DFT results

According to HSE06 at r²SCAN's lattice, Al on Zn's site next to Cu on Zn's site in wurtzite ZnO [P63mc] (charge 0, C1 symmetry) (remark: the structure may be metastable in r2SCAN) has an average Al–O bond length over 4 bonds to the defect Al of 1.784 Å.

According to HSE06 at r²SCAN's lattice, Al on La's site next to F on O's site in hexagonal La2O3 [P-3m1] (charge +1, at a 6-fold site of O, Cs symmetry) has a mean bond length d_Al–O from the defect Al to its 4 nearest O atoms (70-atom host supercell, 1×1×1 k-mesh) of 1.800 Å and a shortest F–La bond length at the defect (70-site supercell, single k-point) of 2.582 Å.